Calculated properties

Si–C bond oxidation by H$_{2}$SO$_{5}$ in aqueous solution for the Si(OSiH$_{3}$)$_{3}$-CH$_{3}$ cluster model of low-k organosilicate glass, 3 further explicit waters, etchant at 1 mol/L, its parts already together, multistep oxidation by ωB97M-V/SMD//B3LYP-D4 (remark: this method missed its lab check) => Gibbs free energy of association of the separated reactants into the reactant complex at 25 °C 30.9 kJ mol⁻¹, ΔG(separated reactants → TS1) for Si-O formation with 2 H transfers at 25 °C 112.9 kJ mol⁻¹, relative Gibbs energy of the intermediate adduct (25 °C, separated reactants taken as zero) 110.4 kJ mol⁻¹, G$_{rel}$ of the product complex (25 °C, reference: infinitely separated reactants) -312.8 kJ mol⁻¹
cleavage of the Si–H bond in the SiGe cluster model Si(GeH$_{3}$)(SiH$_{3}$)$_{2}$-H by aqueous F⁻, 3 further explicit waters, etchant at 1 mol/L, associative path by r2SCAN-D4/SMD//B3LYP-D4 (remark: this method missed its lab check) => Gibbs free energy of association of the separated reactants into the reactant complex at 25 °C 34.5 kJ mol⁻¹, ΔG‡(TS1) vs. separated reactants (Si–F formation, 25 °C) 58.3 kJ mol⁻¹, relative Gibbs energy of the intermediate adduct (25 °C, separated reactants taken as zero) 49.2 kJ mol⁻¹, Gibbs energy change from the separated reactants to transition state 2 (Si–H bond scission accompanied by hydrogen transfer) at 25 °C 114.8 kJ mol⁻¹, G$_{rel}$ of the product complex (25 °C, reference: infinitely separated reactants) -8.6 kJ mol⁻¹
the aqueous cleavage of the Ge-Ge bond of GeH(GeH3)(OH)-GeH3 (a cluster model of germanium) by F⁻, 3 further explicit waters, etchant at 1 mol/L, direct path with no adduct by ωB97M-V/C-PCM//B3LYP-D4 (remark: this method missed its lab check) => Gibbs free energy of association of the separated reactants into the reactant complex at 25 °C 30.8 kJ mol⁻¹, Gibbs energy at 25 °C of transition state 1 (Ge–F formation with Ge–Ge scission) with respect to the infinitely separated reactants 103.0 kJ mol⁻¹, free energy at 25 °C of the bond-cleaved intermediate with a new group on the centre, relative to the isolated reactants 99.6 kJ mol⁻¹, Gibbs free energy of the second transition state (H transfer) relative to the separated reactants at 25 °C 115.1 kJ mol⁻¹, G$_{rel}$ of the product complex (25 °C, reference: infinitely separated reactants) 31.7 kJ mol⁻¹
the aqueous oxidation of the Si-Ge bond of Si(GeH3)F2-GeH3 (a cluster model of SiGe) by H2O2, 3 further explicit waters, etchant at 1 mol/L, multistep oxidation by LC-ωPBE-D3(BJ)/SMD//B3LYP-D4 (remark: this method missed its lab check) => Gibbs free energy of association of the separated reactants into the reactant complex at 25 °C 32.3 kJ mol⁻¹, Gibbs free energy of the first transition state (Si-O bond formation and H transfer) relative to the separated reactants at 25 °C 42.9 kJ mol⁻¹, relative Gibbs energy of the intermediate adduct (25 °C, separated reactants taken as zero) 40.3 kJ mol⁻¹, Gibbs energy of the second transition state relative to the separated reactants (Ge-O forms, Si-Ge breaks, O-O breaks and 2 H transfers, 25 °C) 92.7 kJ/mol, G$_{rel}$ of the product complex (25 °C, reference: infinitely separated reactants) -443.9 kJ mol⁻¹
aqueous-phase hydrolysis of the Si–O linkage in Si(OSiH$_{3}$)$_{2}$(CH$_{3}$)-OSiH$_{3}$, a cluster mimicking a low-dielectric-constant organosilicate, with the assistance of H$_{2}$SO$_{4}$, 3 further explicit waters, etchant at 1 mol/L, its parts already together, associative path by PBE0-D3(BJ)/SMD//B3LYP-D4 (remark: this method missed its lab check) => Gibbs free energy of association of the separated reactants into the reactant complex at 25 °C 28.0 kJ mol⁻¹, relative Gibbs energy of the intermediate adduct (25 °C, separated reactants taken as zero) 88.9 kJ mol⁻¹, free-energy change from the separated reactants to the second transition state (Si–O bond scission accompanied by hydrogen transfer) at 25 °C 90.8 kJ mol⁻¹, G$_{rel}$ of the product complex (25 °C, reference: infinitely separated reactants) 36.6 kJ mol⁻¹
aqueous cleavage of the Si-O bond of Si(OH)2-O in the ring Si(OH)2O(SiH2O)4 (a cluster model of SiO2) by H3PO4, 3 further explicit waters, etchant at 1 mol/L, associative path by ωB97M-V/C-PCM//B3LYP-D4 (remark: this method missed its lab check) => Gibbs free energy of association of the separated reactants into the reactant complex at 25 °C 9.6 kJ mol⁻¹, free-energy difference at 25 °C (first intermediate, an adduct, minus separated reactants) 53.1 kJ mol⁻¹, Gibbs free energy of the second transition state (H transfer) relative to the separated reactants at 25 °C 60.7 kJ mol⁻¹, Gibbs free energy of the second intermediate (adduct) relative to the separated reactants at 25 °C 60.9 kJ mol⁻¹, relative Gibbs energy of TS3 (Si-O scission, 25 °C, separated reactants = 0) 62.9 kJ mol⁻¹, G$_{rel}$ of the product complex (25 °C, reference: infinitely separated reactants) 22.0 kJ mol⁻¹
oxidation of the Ge-Si bond in the SiGe cluster model Ge(SiH$_{3}$)(OH)$_{2}$-SiH$_{3}$ by aqueous peracetic acid, 3 further explicit waters, etchant at 1 mol/L, multistep oxidation by r2SCAN-D4/SMD//B3LYP-D4 (remark: this method missed its lab check) => Gibbs free energy of association of the separated reactants into the reactant complex at 25 °C 13.5 kJ mol⁻¹, ΔG(separated reactants → TS1) for Ge-O formation with 3 H transfers at 25 °C 53.1 kJ mol⁻¹, free-energy difference at 25 °C (first intermediate, an adduct, minus separated reactants) 21.8 kJ mol⁻¹, Gibbs energy of the second transition state relative to the separated reactants (Si-O forms and Ge-O breaks, 25 °C) 67.0 kJ/mol, Gibbs energy of the second intermediate relative to the separated reactants (with the bond whole, 25 °C) 49.1 kJ/mol, Gibbs energy of the third transition state relative to the separated reactants (Ge-O forms, Ge-Si breaks, O-O breaks and 2 H transfers, 25 °C) 54.2 kJ/mol
reaction in which the OH⁻ anion, accompanied by the N(CH$_{3}$)$_{4}$⁺ cation, splits the Si–C bond of SiF$_{3}$–CH$_{3}$ (a cluster model of a low-permittivity organosilicate) in water, 3 further explicit waters, etchant at 1 mol/L, its parts already together, associative path by r2SCAN-D4/SMD//B3LYP-D4 (remark: this method missed its lab check) => Gibbs free energy of association of the separated reactants into the reactant complex at 25 °C 32.1 kJ mol⁻¹, Gibbs free energy of the first transition state (Si-O bond formation and H transfer) relative to the separated reactants at 25 °C 37.7 kJ mol⁻¹, relative Gibbs energy of the intermediate adduct (25 °C, separated reactants taken as zero) -46.3 kJ mol⁻¹, Gibbs energy of the second transition state relative to the separated reactants (Si-O forms, Si-C breaks and H transfer, 25 °C) 84.7 kJ/mol, G$_{rel}$ of the product complex (25 °C, reference: infinitely separated reactants) -149.9 kJ mol⁻¹
oxidation of the Si-Si bond in the silicon cluster model Si(SiH$_{3}$)$_{2}$(OH)-SiH$_{3}$ by H$_{2}$O$_{2}$ in aqueous solution, no further explicit waters, etchant at 1 mol/L, one-step oxidation by LC-ωPBE-D3(BJ)/SMD//B3LYP-D4 (remark: this method missed its lab check) => Gibbs free energy of association of the separated reactants into the reactant complex at 25 °C 22.0 kJ mol⁻¹, G$_{rel}$ of the product complex (25 °C, reference: infinitely separated reactants) -499.3 kJ mol⁻¹
aqueous cleavage of the Si-Si bond of SiH2(OH)-SiH2CH3 (a cluster model of carbon-doped silicon) by OH⁻, 3 further explicit waters, etchant at 1 mol/L, associative path by r2SCAN-D4/SMD//B3LYP-D4 (remark: this method missed its lab check) => Gibbs free energy of association of the separated reactants into the reactant complex at 25 °C -14.7 kJ mol⁻¹, ΔG‡(TS1) vs. separated reactants (Si–O formation, 25 °C) 37.8 kJ mol⁻¹, relative Gibbs energy of the intermediate adduct (25 °C, separated reactants taken as zero) 19.7 kJ mol⁻¹, relative Gibbs free energy of transition state 2 at 25 °C (Si–Si bond cleavage and H transfer, separated reactants taken as zero) 52.8 kJ mol⁻¹, G$_{rel}$ of the product complex (25 °C, reference: infinitely separated reactants) -112.4 kJ mol⁻¹
Si–N bond-breaking reaction between HF$_{2}$⁻ and a cluster mimicking silicon nitride (Si(NH$_{2}$)$_{3}$-NHSiF$_{3}$) under aqueous conditions, 3 further explicit waters, etchant at 1 mol/L, associative path by PBE0-D3(BJ)/SMD//B3LYP-D4 (remark: this method missed its lab check) => Gibbs free energy of association of the separated reactants into the reactant complex at 25 °C 17.7 kJ mol⁻¹, ΔG‡(TS1) vs. separated reactants (Si–F formation, 25 °C) 47.1 kJ mol⁻¹, free-energy difference at 25 °C (first intermediate, an adduct, minus separated reactants) -26.7 kJ mol⁻¹, free energy of the second transition state (2 hydrogen transfers) with respect to the isolated reactants at 25 °C 37.9 kJ mol⁻¹, Gibbs free energy of the second intermediate (adduct) relative to the separated reactants at 25 °C 42.8 kJ mol⁻¹, G$_{rel}$ of the product complex (25 °C, reference: infinitely separated reactants) -4.2 kJ mol⁻¹
the aqueous cleavage of the Si-N bond of SiCl(OH)2-NHSiH3 (a cluster model of nitride with leftover Cl) by HF2⁻, 3 further explicit waters, etchant at 1 mol/L by ωB97M-V/C-PCM//B3LYP-D4 (remark: this method missed its lab check) => Gibbs free energy of association of the separated reactants into the reactant complex at 25 °C 3.7 kJ mol⁻¹, G$_{rel}$ of the product complex (25 °C, reference: infinitely separated reactants) -58.7 kJ mol⁻¹